DFT results

At the LDA on r2SCAN+rVV10 geometries level, a free-standing (112) film of 8 cation layers cut from tetragonal (P42/nmc) Hf0.5Zr0.5O2 (indexed on a 3.6 × 3.6 × 5.2 Å cell, Hf and Zr in alternate planes, with 4 H2O taken up on each face per 37 Å² cell) (remark: not checked against measurements; it may have no barrier to the lower form; sensitive to the arrangement of H; only metastable) shows a magnitude of the vacuum-level offset between the two faces of 0.00 eV.
At the HSE06 on r2SCAN+rVV10 geometries level, a vacuum-separated HfO2 (010) slab containing 6 cation layers and constructed from the monoclinic structure (space group P21/c) (HF adsorbed on both faces, 2 per 26 Å² on each) (remark: not checked against measurements; sensitive to the arrangement of H) shows a magnitude of the vacuum-level offset between the two faces of 0.00 eV and an IE shift vs. bare film (from bulk E_v, avg. of both faces) of -0.68 eV.
According to LDA on r2SCAN+rVV10 geometries, an unsupported (100) nanosheet comprising 8 cationic layers of orthorhombic Pca21-ZrO2 (polar along c, each face carrying 2 H2O per 26 Å² surface cell) (remark: not checked against measurements; sensitive to the arrangement of H) has a magnitude of the vacuum-level offset between the two faces of 0.00 eV.